First-principles data

Within evGW0@r2SCAN, AgHg2AlTe4 (space group I-42m) (at 3 GPa) is found to have a computed energy gap of 1.15 eV.
Within MS2, half-Heusler LiAlSn is found to have a computed energy gap of 0.29 eV.
TaIrSi (space group F-43m) (-1.5% uniaxial strain along [111]) was studied in DSH, where its computed energy gap equals 1.25 eV.
MgPb4Se5 (space group Immm) was studied in DFT-r2SCAN, where its computed energy gap equals 0.76 eV.